Computed values

| crystal | symmetry | case | theory | remark | result | experimental value |
|---|---|---|---|---|---|---|
| hcp indium | - | (0001) face, 15.8 Å thick film | PBEsol | - | electronic density of states near the Fermi level (within about 0.2 eV) 0.479 states/eV per atom | - |
| delafossite CuInO2 | R-3m | - | PBE+D3(BJ) | - | calculated minimum direct energy gap 0.642 eV | - |
| güggenite (MgCu2O3) | - | (010) face, 9.5 Å thick film | PBE | - | total magnetic moment per atom 0.11 μB per atom | - |
| defect chalcopyrite zinc indium selenide | - | - | PBE | - | bulk modulus B 29 GPa | - |
| chalcopyrite AgInSe2 | I-42d | (110) surface, 10.7 Å film | PBE | - | ionisation energy 5.64 eV | - |
| In6PAs3Sb2 | P3m1 | neutral P_As defect (site 3 of 3), pure-element reservoirs, 36-atom supercell | MACE-MPA-0 (machine-learned potential) | - | E_form 0.07 eV | - |
| HfZrH4 | Imma | neutral O_i defect, 24 atoms per supercell | LDA | - | electronic density of states near the Fermi level (within about 0.4 eV) 0.253 states/eV per atom | - |
| CoNi3Si8 | Pmmm | neutral Co_Ni defect (site 1 of 2), pure-element reservoirs, 24-atom supercell | PBE | doubtful: it includes the strain energy of another functional's geometry | E_form -0.40 eV | - |
| Mg4GeSiO8 | P3m1 | Li_Mg defect (site 2 of 2), 1 in every 8 substituted | PBE | - | energy of substitution 4.04 eV | - |
| 3R-MoS2 | R3m | sheet, 2 layers | LDA | doubtful | electron affinity 4.43 eV | MoS2 (P63/mmc): electron affinity = 4 eV |
| MgTiN2 | Pnma | (001) face, 3.6 Å thick film | MACE-MPA-0+D3(BJ) (machine-learned potential) | - | surface energy per unit area 1.94 J/m^2 | - |
| MoRu7 | Cmm2 | neutral V_Ru defect (site 4 of 4), 32 atoms per supercell | PBEsol | - | average nearest-neighbor outward relaxation at the defect site -0.010 Å; greatest distance moved by any host atom 0.042 Å | - |